{"formula": "MnSi/amorphous ZrO2 interface", "xc": "r2SCAN meta-GGA", "remark": "a learned potential made the glass; this method failed a lab check: effective work function on HfO₂", "effective work function [eV]": 4.07}
{"formula": "Zr3W/amorphous Al2O3 interface", "xc": "r2SCAN meta-GGA", "remark": "a learned potential made the glass; this method failed a lab check: effective work function on HfO₂", "effective work function [eV]": 3.53}
{"formula": "Ni3Mo/amorphous ZrO2 interface", "xc": "r2SCAN meta-GGA", "remark": "a learned potential made the glass; this method failed a lab check: effective work function on HfO₂", "effective work function [eV]": 4.38}
{"formula": "Cu3W/amorphous SiO2 interface", "xc": "r2SCAN meta-GGA", "remark": "a learned potential made the glass", "effective work function [eV]": 3.90, "work function of the parted electrode [eV]": 4.22, "unrelaxed work of separation [J/m²]": 0.442}
{"formula": "W3Ti on amorphous ZrO2", "xc": "r2SCAN meta-GGA", "remark": "a learned potential made the glass; this method failed a lab check: effective work function on HfO₂", "effective work function [eV]": 3.85}
{"formula": "Sb3Ru on amorphous HfO2", "xc": "r2SCAN meta-GGA", "remark": "a learned potential made the glass; this method failed a lab check: effective work function on HfO₂", "effective work function [eV]": 4.84}
{"formula": "TiSi3 on amorphous HfO2", "xc": "r2SCAN meta-GGA", "remark": "a learned potential made the glass; this method failed a lab check: effective work function on HfO₂", "effective work function [eV]": 3.82}
{"formula": "Al3Ir/amorphous HfO2 interface", "xc": "r2SCAN meta-GGA", "remark": "a learned potential made the glass; this method failed a lab check: effective work function on HfO₂", "effective work function [eV]": 3.55}
{"formula": "Fe3Bi/amorphous Al2O3 interface", "xc": "r2SCAN meta-GGA", "remark": "a learned potential made the glass; this method failed a lab check: effective work function on HfO₂", "effective work function [eV]": 4.42}
{"formula": "AgNb/amorphous HfSiO4 interface", "xc": "r2SCAN meta-GGA", "remark": "a learned potential made the glass; this method failed a lab check: effective work function on HfO₂", "effective work function [eV]": 4.04}
{"formula": "Ir3Cr/amorphous SiO2 interface", "xc": "r2SCAN meta-GGA", "remark": "a learned potential made the glass", "effective work function [eV]": 4.64, "work function of the parted electrode [eV]": 4.94, "unrelaxed work of separation [J/m²]": 0.805}
{"formula": "CaPt/amorphous Al2O3 interface", "xc": "r2SCAN meta-GGA", "remark": "a learned potential made the glass; this method failed a lab check: effective work function on HfO₂", "effective work function [eV]": 3.41}
{"formula": "W3N/amorphous HfSiO4 interface", "xc": "r2SCAN meta-GGA", "remark": "a learned potential made the glass; this method failed a lab check: effective work function on HfO₂", "effective work function [eV]": 4.32}
{"formula": "BeNi/amorphous HfO2 interface", "xc": "r2SCAN meta-GGA", "remark": "a learned potential made the glass; this method failed a lab check: effective work function on HfO₂", "effective work function [eV]": 3.91}
{"formula": "Ta3Ru/amorphous Al2O3 interface", "xc": "r2SCAN meta-GGA", "remark": "a learned potential made the glass; this method failed a lab check: effective work function on HfO₂", "effective work function [eV]": 3.90}
{"formula": "Mo3Ru/amorphous HfO2 interface", "xc": "r2SCAN meta-GGA", "remark": "a learned potential made the glass; this method failed a lab check: effective work function on HfO₂", "effective work function [eV]": 3.89}
{"formula": "Au3Mg on amorphous HfO2", "xc": "r2SCAN meta-GGA", "remark": "a learned potential made the glass; this method failed a lab check: effective work function on HfO₂", "effective work function [eV]": 3.96}
{"formula": "CuMg on amorphous ZrO2", "xc": "r2SCAN meta-GGA", "remark": "a learned potential made the glass; this method failed a lab check: effective work function on HfO₂", "effective work function [eV]": 3.58}
{"formula": "Pt3Si on amorphous HfO2", "xc": "r2SCAN meta-GGA", "remark": "a learned potential made the glass; this method failed a lab check: effective work function on HfO₂", "effective work function [eV]": 4.83}
{"formula": "FeW/amorphous SiO2 interface", "xc": "r2SCAN meta-GGA", "remark": "a learned potential made the glass", "effective work function [eV]": 4.22, "work function of the parted electrode [eV]": 4.34, "unrelaxed work of separation [J/m²]": 1.39}
{"formula": "AgHf/amorphous ZrO2 interface", "xc": "r2SCAN meta-GGA", "remark": "a learned potential made the glass; this method failed a lab check: effective work function on HfO₂", "effective work function [eV]": 3.70}
{"formula": "Ru3Ir/amorphous HfO2 interface", "xc": "r2SCAN meta-GGA", "remark": "a learned potential made the glass; this method failed a lab check: effective work function on HfO₂", "effective work function [eV]": 4.46}
{"formula": "CuTi/amorphous ZrO2 interface", "xc": "r2SCAN meta-GGA", "remark": "a learned potential made the glass; this method failed a lab check: effective work function on HfO₂", "effective work function [eV]": 3.79}
{"formula": "BaIr/amorphous Al2O3 interface", "xc": "r2SCAN meta-GGA", "remark": "a learned potential made the glass; this method failed a lab check: effective work function on HfO₂", "effective work function [eV]": 3.45}